Calculated properties

Formula & Symmetry & Case & Method & Remark & Result \\
\hline
MnCo$_{2}$Ge (manganese cobalt germanide) & Fm-3m, No. 225 & uniaxial strain ∥ [111]: +1.6% & PBEsol & - & volume per atom 11.4 A^3/atom \\
InAlO$_{2}$ (indium aluminum oxide) & P6$_{3}$/mmc, No. 194 & - & vdW-DF2 & - & calculated band gap E$_{g}$ 0.00 eV \\
Ti-Ag-Al compound TiAgAl$_{2}$ & P-6m2, No. 187 & - & PET-OMAD-S (machine-learned potential) & - & elastic stiffness constant C$_{44}$ 84.98 GPa; Poisson's ratio (Voigt–Reuss–Hill average) 0.210; polycrystalline P-wave velocity 5.734 km/s; S-wave velocity of the polycrystalline material 3.472 km/s; elastic Debye temperature θ$_{D}$ 453.2 K \\
TiBiS$_{2}$ (titanium bismuth sulfide) & P-6m2, No. 187 & - & AM05+SOC & - & D(E) averaged from about 0.2 eV below to about 0.2 eV above E$_{F}$ 0.644 states/eV per atom; maximum atom-resolved spin moment 0.406 μB; largest single-atom μ$_{orb}$ (magnitude) 0.016 μB \\
Mg2RuGa & Imm2 & - & r2SCAN & - & mass density 5.706 g/cc; average nearest-neighbor distance 2.642 angstrom; a 3.367 angstrom; unit-cell parameter b 4.335 angstrom; unit cell dimension c 8.750 angstrom; ⟨d$_{NN}$⟩ (Ga site, 14-fold coordination) 2.937 angstrom \\
LuTaSe4 & P2/c & -1% uniaxial strain along [010] & PBEsol & without LO-TO splitting & highest Γ-point phonon frequency 267 1/cm \\
HfMoS$_{3}$Te & P3m1, No. 156 & - & HSE06+D3(BJ) & - & B$_{0}$ 54 GPa \\
SrAg$_{2}$Te$_{2}$ (strontium silver telluride) & P-3m1, No. 164 & - & LDA & - & calculated band gap E$_{g}$ 0.63 eV \\
Mg$_{3}$ZnO$_{4}$ (magnesium zinc oxide) & Imm2, No. 44 & pressure: 12 GPa & r2SCAN & - & average lattice thermal conductivity at 300 K 37.41 W/mK; isotopically pure lattice thermal conductivity κ$_{pure}$ at 300 K, averaged over x, y and z 39.19 W/mK \\
Zn$_{2}$GeSiSb$_{4}$ & I-4, No. 82 & - & MACE-MPA-0 (machine-learned potential) & - & heat of formation 0.02 eV atom⁻¹ \\
Hf-Au-Ag compound HfAu$_{4}$Ag & C2/m, No. 12 & - & optB88-vdW & doubtful: it includes the strain energy of another functional's geometry & heat of formation -0.32 eV atom⁻¹ \\
InAl2P2Sb & Cm & +1.2% uniaxial strain along [100] & PET-OMat-S (machine-learned potential) & - & energy difference ΔE with respect to the unstrained lattice 1.143 meV/atom; stress along the uniaxial loading direction (positive for tension) 1.226 GPa \\
Ti2CoGa & F-43m & - & r2SCAN & doubtful; without LO-TO splitting & highest Γ-point phonon frequency 285 1/cm \\
Sn$_{2}$GePb$_{5}$ & Pm, No. 6 & - & PET-OMat-S (machine-learned potential) & without LO-TO splitting & highest Γ-point phonon frequency 160 1/cm \\
TiSn$_{3}$S$_{7}$Se & R3m, No. 160 & - & PBEsol & - & hole conductivity effective mass (directional harmonic mean) 0.793 m0 \\
Cs4TeSeS4 & Cm, #8 & - & N12 & - & calculated band gap E$_{g}$ 1.19 eV \\